| formula | space group | functional | heat of formation [eV/atom] |
|---|---|---|---|
| triclinic InSnRbBr5Cl | P1 | HSE06 | -1.22 |